First-principles data

With r2SCAN+rVV10, we obtain for strontium lanthanum yttrium selenide (SrLa2YSe4) (P2/m) a Vzz(Sr) of -0.57 ×10²¹ V/m², a quadrupole asymmetry parameter for strontium of 0.36, a Sr quadrupolar coupling constant CQ (absolute value) of 4.22 MHz, a highest Sr NQR frequency of 0.696 MHz, a Vzz(Y) of 0.32 ×10²¹ V/m² and a quadrupole asymmetry parameter for yttrium of 0.42. Calculations on La6C3F2 (C2/m) with r2SCAN meta-GGA yield a Vzz(F) of -0.05 ×10²¹ V/m² and a quadrupole asymmetry parameter for fluorine of 0.06. Calculations on Zr5Ga (Cmmm) with r2SCAN meta-GGA yield a Vzz(Ga) of 2.35 ×10²¹ V/m², a quadrupole asymmetry parameter for gallium of 0.15, a Ga quadrupolar coupling constant CQ (absolute value) of 9.71 MHz and a highest Ga NQR frequency of 4.87 MHz. Calculations on scandium nickel silicide (Sc3Ni4Si4) (Immm) with r2SCAN meta-GGA yield a Vzz(Ni) of -3.34 ×10²¹ V/m², a quadrupole asymmetry parameter for nickel of 0.48, a Ni quadrupolar coupling constant CQ (absolute value) of 13.1 MHz and a highest Ni NQR frequency of 6.78 MHz. Calculations on ZrTaO4 (I41md) with r2SCAN meta-GGA yield a Vzz(Zr) of 6.75 ×10²¹ V/m², a quadrupole asymmetry parameter for zirconium of 0.71, a Zr quadrupolar coupling constant CQ (absolute value) of 28.7 MHz, a highest Zr NQR frequency of 7.97 MHz, a Vzz(Ta) of 7.55 ×10²¹ V/m² and a quadrupole asymmetry parameter for tantalum of 0.67. With r2SCAN meta-GGA, we obtain for the Eu-Cu-Ga compound EuCuGa2 (Cmcm) a Vzz(Eu) of 11.2 ×10²¹ V/m², a quadrupole asymmetry parameter for europium of 0.63, a Eu quadrupolar coupling constant CQ (absolute value) of 244 MHz, a highest Eu NQR frequency of 68.6 MHz, a Vzz(Cu) of -1.62 ×10²¹ V/m² and a quadrupole asymmetry parameter for copper of 0.62. Calculations on the Ca-Zn-Al compound Ca2Zn2Al (C2/m) with r2SCAN meta-GGA yield a Vzz(Al) of 1.38 ×10²¹ V/m², a quadrupole asymmetry parameter for aluminum of 0.92, an Al quadrupolar coupling constant CQ (absolute value) of 4.88 MHz and a highest Al NQR frequency of 1.31 MHz. Calculations on Zr3Co2AuAl3 (P-62m) with r2SCAN meta-GGA yield a Vzz(Zr) of 5.63 ×10²¹ V/m², a quadrupole asymmetry parameter for zirconium of 0.42, a Zr quadrupolar coupling constant CQ (absolute value) of 24.0 MHz, a highest Zr NQR frequency of 6.97 MHz, a Vzz(Co) of 8.26 ×10²¹ V/m² and a quadrupole asymmetry parameter for cobalt of 0.00. Calculations on NbRhIr4 (Cmmm) with r2SCAN meta-GGA yield a Vzz(Nb) of 3.90 ×10²¹ V/m², a quadrupole asymmetry parameter for niobium of 0.46, a Nb quadrupolar coupling constant CQ (absolute value) of 30.2 MHz, a highest Nb NQR frequency of 4.94 MHz, a Vzz(Rh) of -1.96 ×10²¹ V/m² and a quadrupole asymmetry parameter for rhodium of 0.62. Calculations on yttrium magnesium chromium sulfide (YMgCrS4) (Imma) with r2SCAN meta-GGA yield a Vzz(Y) of 3.95 ×10²¹ V/m², a quadrupole asymmetry parameter for yttrium of 0.36, a Vzz(Mg) of 0.171 ×10²¹ V/m², a quadrupole asymmetry parameter for magnesium of 0.20, a Mg quadrupolar coupling constant CQ (absolute value) of 0.825 MHz and a highest Mg NQR frequency of 0.245 MHz. Calculations on copper gold aluminum sulfide (CuAuAl2S4) (I-42m) with r2SCAN meta-GGA yield a Vzz(Cu) of -2.93 ×10²¹ V/m², a quadrupole asymmetry parameter for copper of 0.00, a Cu quadrupolar coupling constant CQ (absolute value) of 15.6 MHz, a highest Cu NQR frequency of 7.79 MHz, a Vzz(Al) of 1.03 ×10²¹ V/m² and a quadrupole asymmetry parameter for aluminum of 0.00. With r2SCAN+rVV10, we obtain for LiNO2·H2O (P21/c) a Vzz(Li) of 0.077 ×10²¹ V/m², a quadrupole asymmetry parameter for lithium of 0.18, a Li quadrupolar coupling constant CQ (absolute value) of 0.075 MHz, a highest Li NQR frequency of 0.037 MHz, a Vzz(N) of -11.4 ×10²¹ V/m² and a quadrupole asymmetry parameter for nitrogen of 0.31. Calculations on the La-Co-Ir-Pt compound La6CoIrPt2 (R3) with r2SCAN meta-GGA yield a Vzz(Co) of 0.60 ×10²¹ V/m², a quadrupole asymmetry parameter for cobalt of 0.00, a Co quadrupolar coupling constant CQ (absolute value) of 6.06 MHz and a highest Co NQR frequency of 1.30 MHz. Calculations on Sc6CSe2 (P21/c) with r2SCAN meta-GGA yield a Vzz(C) of 0.54 ×10²¹ V/m², a quadrupole asymmetry parameter for carbon of 0.65, a Vzz(Se) of -3.97 ×10²¹ V/m² and a quadrupole asymmetry parameter for selenium of 0.95. With r2SCAN meta-GGA, we obtain for scandium palladium gallium silicide (Sc3PdGa3Si2) (P-62m) a Vzz(Sc) of -0.98 ×10²¹ V/m², a quadrupole asymmetry parameter for scandium of 0.02, a Sc quadrupolar coupling constant CQ (absolute value) of 5.24 MHz, a highest Sc NQR frequency of 1.12 MHz, a Vzz(Pd) of 0.76 ×10²¹ V/m² and a quadrupole asymmetry parameter for palladium of 0.00. Calculations on bismuth manganese platinum oxide (BiMnPtO6) (P42nm) with r2SCAN meta-GGA yield a Vzz(Bi) of 13.2 ×10²¹ V/m², a quadrupole asymmetry parameter for bismuth of 0.99, a Bi quadrupolar coupling constant CQ (absolute value) of 135 MHz, a highest Bi NQR frequency of 20.6 MHz, a Vzz(Mn) of 2.99 ×10²¹ V/m² and a quadrupole asymmetry parameter for manganese of 0.72.